DFT results

compound & symmetry & theory & mean distance from the Cs site to its 3 nearest neighbours [Å] \\
\hline
CsSnH & P21/m & hybrid DFT (HSE06) & 3.011 \\